Crystal	Symmetry	Theory	Result
Cr₂Tl₃RbCl₉	P-3m1	r2SCAN+U+rVV10	absolute local spin moment on Cr including SOC 3.08 μ_B; total spin magnetization with SOC 7.00 μB per formula unit
GaRh₄Sr₂Ge₃	P-4m2	r2SCAN	Vzz(Sr) 1.00 ×10²¹ V/m²; strontium electric field gradient (EFG) asymmetry parameter 0.18; magnitude of CQ(Sr) 7.36 MHz; highest Sr NQR frequency 1.22 MHz; Vzz(Ga) -1.90 ×10²¹ V/m²; gallium electric field gradient (EFG) asymmetry parameter 0.00
GaPtMnTi	F-43m	r2SCAN	reflectance at a wavelength of 450 nm 49 %; reflectance at a wavelength of 550 nm 56 %; reflectance at a wavelength of 633 nm 53 %; reflectance at a wavelength of 650 nm 52 %
Ga₆Fe₆Lu	Immm	r2SCAN	spontaneous magnetization 0.83 T; spin polarization ratio at the Fermi level 52 %
AlPt₄Sr₂Si₃	P-4m2	r2SCAN	K0 123 GPa
ScTi3Ir4	P4/mmm	r2SCAN	imaginary part of the interband dielectric function at 3 eV 22; imaginary part of the interband dielectric function at 5 eV 15
Hg₂BiLiS₄	I-42m	r2SCAN+rVV10	number of electrons in occupied 6s states per Bi atom 2.0; centroid of the occupied Bi 6s PDOS (E_VBM = 0) -10.43 eV; number of electrons in occupied 6p states per Bi atom 2.2; number of electrons in occupied 5d states per Hg atom 9.9; centroid of the occupied Hg 5d PDOS (E_VBM = 0) -6.66 eV; number of electrons in occupied 3p states per S atom 4.9
PdFe₂Se₄	C2/m	r2SCAN	Fe 3d PDOS at EF (states/eV/Fe atom) 1.11; Pd 4d PDOS at EF (states/eV/Pd atom) 0.37; Se 4p PDOS at EF (states/eV/Se atom) 0.36